DFT results

FeTiO3 in P-1, triclinic by r2SCAN+U → shear modulus G 67 GPa, Young's modulus (Y) 178 GPa